Computed values

Compound, Space group, Case, Method, Remark, Substitution energy [eV]
CuS2Ta, "P6_3mc, no. 186", "Zr-on-Ta substitution (Zr_Ta), 1 of 8 replaced", MACE-MPA-0 (machine-learned potential), -, -0.94
In2PSb, R3m, "As substituting for P, 1 in 7", PBEsol, doubtful: it includes the strain energy of another functional's geometry, -0.05
zinc-blende CdTe, F-43m, "Sb substituting for Te, 1 in 16", PBE, -, 1.54
ordered W0.5Mo0.5S1.5Te0.5, "P3m1, no. 156", "Sb-on-W substitution (Sb_W) (next to 3 S and 3 Te), 1 of 6 replaced", PBE+D3(BJ), -, 4.15
alpha-GeTe, -, "In-on-Ge substitution (In_Ge), biaxial ε∥ = -1.5% on (0001), doping level 1/16", PET-OMAD-S (machine-learned potential), -, -0.30
GaInO4Zn, "R3m, no. 160", "Bi-on-Zn substitution (Bi_Zn), 1 of 4 replaced", LDA, doubtful: it includes the strain energy of another functional's geometry, 3.16
Sc3In2N5, C2/m, "Pb substituting for In, 1 in 6", WC, doubtful: it includes the strain energy of another functional's geometry, 2.44
BaOSZn, "Cmcm, no. 63", "La-on-Ba substitution (La_Ba), 1 of 8 replaced", PET-OMAD-S (machine-learned potential), -, 0.63
CN2Zr3, "P-3m1, no. 164", "Pb-on-Zr substitution (Pb_Zr) (next to 6 N), 1 of 12 replaced", LDA, doubtful: it includes the strain energy of another functional's geometry, 6.97
SnTeZr, "P4/nmm, no. 129", "Hf-on-Zr substitution (Hf_Zr), 1 of 8 replaced", AM05, doubtful: it includes the strain energy of another functional's geometry, 0.53
CoNi3Si8, "Pmmm, no. 47", "Fe-on-Ni substitution (Fe_Ni) (site 1 of 2), 1 of 6 replaced", PBE, -, -0.28
Si5C3Ge2, Cm, "P substituting for Si (site 5 of 5), 1 in 15", r²SCAN, -, 0.34